{"formula": "the (11-21)[1-100] symmetric tilt grain boundary in hcp Ti", "case": "pulled along its normal at 0 K with the lateral lattice held, 36-site bicrystal 5.1 Å across at its narrowest with boundaries 13 Å apart, 450 eV cutoff, strain counted from the clean bicrystal's length", "xc": "DFT (r2SCAN)", "remark": "a lower structure of the boundary may exist; the cell's two boundaries interact", "maximally elongated Ti–Ti bond length, 0% strain [Å]": 2.86, "radius of the largest empty sphere between nuclei at 0% strain [Å]": 2.0}